Crystal & Symmetry & Case & Method & Result \\
\hline
Ca$_{5}$Pt$_{3}$ & I4/mcm, no. 140 & nonmagnetic calculation & r²SCAN & ΔE$_{f}$ -0.84 eV/atom \\
Li2CoSiO4 & Pmn21 & double counting: following, kelvin: 600 & PBEsol+DMFT at 600 K & relative DMFT spectral weight of the magnetic ions at the poorer gap edge (taken as 0 for no gap or a gap set by a wide band) 86 %; mean persistent Co moment (DMFT) 2.9 Bohr magnetons \\
LiAl(CN$_{2}$)$_{2}$ & C2/c, no. 15 & - & TASK & computed TASK band gap indirectness (E$_{dir}$ − E$_{g}$) 0.19 eV \\
CaAuF$_{7}$ & P-1, no. 2 & - & GGA-PBE & mean atomic volume 14.4 Å³/atom \\
HfTaNbO$_{7}$ & P1, no. 1 & - & r2SCAN+rVV10 & ΔE$_{f}$ -3.24 eV/atom \\
ZrTaSi & Pnma, no. 62 & - & GGA-PBE & ρ 9.21 g/cm^3; E$_{coh}$ 7.03 eV/atom; electronic density of states at the Fermi level N(E$_{F}$) 0.62 per eV per atom \\
ScMnCo$_{4}$ & F-43m, no. 216 & - & GGA-PBE & computed E$_{g}$ 0.00 eV \\
NaLu$_{2}$OF$_{5}$ & P1, no. 1 & - & r²SCAN & computed E$_{g}$ 6.07 eV \\